1. orthorhombic FeCoB in Ima2: GGA-PBEsol volume 8.5 Å³ per atom
2. trigonal InAu2Pd in P3m1, pressure: 8 GPa: GGA-PBEsol volume 16.6 Å³ per atom